DFT results

Within WC, the (111) surface plane of pyrite-type rhodium dioxide (8.3 Å thick film) (remark: doubtful: it includes the strain energy of another functional's geometry) is found to have a surface energy per unit area of 1.55 J/m2.

Within DFT-LDA, the (110) surface of TiNb (Pm-3m) (18.2 Å film) (remark: doubtful: it includes the strain energy of another functional's geometry) is found to have a surface energy per unit area of 2.13 J/m2.

The (110) surface of Mg3ZrAu2 (Pmc21) (4.0 Å film) was studied in r2SCAN meta-GGA (remark: doubtful: it includes the strain energy of another functional's geometry), where its surface energy per unit area equals 1.22 J/m2.

The (100) surface of LaCuO3 (P21/c) (12.8 Å film) was studied in HISS (remark: doubtful: it includes the strain energy of another functional's geometry), where its surface energy per unit area equals 0.75 J/m2.

The (110) surface plane of GaAuCa2 (Amm2, #38) (9.1 Å thick film) was studied in r2SCAN+D3(BJ)-ATM+SOC (remark: doubtful: it includes the strain energy of another functional's geometry), where its surface energy per unit area equals 0.84 J/m2.

The (010) surface plane of BiIn3Te (P21/m, #11) (7.1 Å thick film) was studied in r2SCAN meta-GGA (remark: doubtful: it includes the strain energy of another functional's geometry), where its surface energy per unit area equals 0.19 J/m2.

Within SG4, the (100) surface of NbW4Mo (C2/m) (15.5 Å film) (remark: doubtful: it includes the strain energy of another functional's geometry) is found to have a surface energy per unit area of 3.85 J/m2.

The (010) surface of Sc4N2Se3 (C2/m) (7.3 Å film) was studied in r2SCAN meta-GGA, where its surface energy per unit area equals 1.12 J/m2.

Within r2SCAN+D3(BJ)-ATM, the (100) surface of AuCuZn2 (Pmmn) (6.6 Å film) (remark: doubtful: it includes the strain energy of another functional's geometry) is found to have a surface energy per unit area of 1.20 J/m2.

The (110) surface plane of IrKCs2F6 (Fm-3m, #225) (9.6 Å thick film) was studied in PET-MAD-S 1.6 (machine-learned potential), where its surface energy per unit area equals 0.46 J/m2.

The (11-20) surface plane of Au2InSb (R-3m, #166) (10.4 Å thick film) was studied in HSE06 hybrid DFT (remark: doubtful: it includes the strain energy of another functional's geometry), where its surface energy per unit area equals 0.57 J/m2.

Within BEEF-vdW, the (100) surface of MgZnO2 (Pna21) (11.3 Å film) (remark: doubtful: it includes the strain energy of another functional's geometry) is found to have a surface energy per unit area of 1.23 J/m2.

The (100) surface plane of ordered Cd0.5Hg0.5Te (Pnma, #62) (11.6 Å thick film) was studied in PET-OMAD-S (machine-learned potential), where its surface energy per unit area equals 0.18 J/m2.

Within HSE06 hybrid DFT, the (100) surface of Mg2Cd2ZnS5 (Imm2) (8.0 Å film) is found to have a surface energy per unit area of 0.48 J/m2.

Within MACE-MPA-0 (machine-learned potential), the (10-11) surface plane of Co7Ta6 μ phase (12.3 Å thick film) is found to have a surface energy per unit area of 2.78 J/m2.

Within DFT (PBEsol), the (100) surface plane of CuPdSrGe2 (I-4m2, #119) (8.6 Å thick film) is found to have a surface energy per unit area of 1.08 J/m2.